| Crystal | Case | Method | Remark | Result |
|---|---|---|---|---|
| interstitial H near the interface of SiO2 on 4H-SiC(1-100) | 2.0 Å into the 4H-SiC from interface 1, bonded to 1 C + 1 Si at charge +1, bonded to 1 C at charge -1 | HSE06 hybrid DFT | one site in one model | total spin magnetisation in charge state 0 1 μ_B; H–C bond length, the shortest bond of the H atom, in charge state 0 1.09 Å; atomic charge of H in the intrinsic atomic orbital basis, charge state 0 0.15 e; largest local magnetic moment by Hirshfeld analysis, on Si, charge state 0 0.53 μ_B |
| unsupported defect-free monolayer hexagonal BN carrying a single hydrogen atom | at the point of landing | rev-vdW-DF2 on r2SCAN+rVV10 geometries | - | magnetic moment from the integrated net spin density 1 μ_B |
| N-site Pt substitutional in a freestanding hexagonal BN sheet | - | HSE06 hybrid DFT | such sites, shapes and spins missed their lab check | N_↑ − N_↓ (q = +1) 0.0 μ_B; nearest-neighbour Pt–B distance in charge state +1 2.01 Å; Bader charge of the Pt atom in charge state +1 -0.92 e; N_↑ − N_↓ (q = 0) 1 μ_B; nearest-neighbour Pt–B distance in charge state 0 2.00 Å; Bader charge of the Pt atom in charge state 0 -1.24 e |
| Si-O• centre near the interface of SiO₂ on Si(001), model 3 | distance from interface 1 into the amorphous SiO₂: 5.4 Å | HSE06 hybrid DFT | one site in one model | total spin magnetisation in charge state 0 1 μ_B; O–Si bond length, the shortest bond of the O atom, in charge state 0 1.654 Å; atomic charge of O in the intrinsic atomic orbital basis, charge state 0 -0.50 e; largest local magnetic moment by Hirshfeld analysis, on O, charge state 0 0.87 μ_B |